Calculated properties

Q: What does PBEsol give for tetragonal Cu3Ag2 (P4/mmm, no. 123)?
A: The volume per atom is 13.5 Å³/atom.

Q: What does rev-vdW-DF2 give for ZrTiS4 (P2/m)?
A: The volume per atom is 20.7 Å³/atom.

Task: estimate the MEAM (force field) result for MnCo3Fe6Ni6 (I4mm).
Answer: volume per atom 11.4 Å³/atom

Q: What does r2SCAN+D3(BJ)-ATM give for rhombohedral TaNa3Te4 (R3m, no. 160)?
A: The volume per atom is 31.5 Å³/atom.

Task: estimate the r2SCAN result for Fe5CoPt4 (Pmmm).
Answer: volume per atom 13.5 Å³/atom

Q: What does PET-OMat-S (machine-learned potential) give for SrCaCo4N4 (I422)?
A: The volume per atom is 14.9 Å³/atom.

Q: What does r2SCAN give for AgPdPb8 (C222)?
A: The volume per atom is 28.5 Å³/atom.

Task: estimate the PET-MAD-S 1.6 (machine-learned potential) result for TiNb3C2As2 (P3m1).
Answer: volume per atom 14.1 Å³/atom

Task: estimate the PET-OMAD-S (machine-learned potential) result for cubic PdIrLa2 (Fm-3m, no. 225).
Answer: volume per atom 22.8 Å³/atom

Task: estimate the GFN1-xTB (tight binding) result for cubic Ga4P3Bi (P-43m, no. 215).
Answer: volume per atom 25.8 Å³/atom

Task: estimate the PBEsol result for hexagonal AlFe3Si2 (P6/mmm, no. 191).
Answer: volume per atom 13.0 Å³/atom

Task: estimate the r2SCAN+D3(BJ) result for monoclinic ZnHgCdS3 (P21, no. 4).
Answer: volume per atom 23.1 Å³/atom